SrCaTeSe [R3m] was studied in r²SCAN+rVV10 and r²SCAN, where its Froehlich coupling parameter of the electron polaron equals 1.38, its polaron binding energy E_pol (electron) equals 37 meV, its electron-polaron mass m_pol equals 0.50 m₀, its hole Fröhlich coupling constant equals 1.60, its stabilisation energy of the hole polaron equals 43 meV and its h⁺ polaron eff. mass equals 0.81 m₀.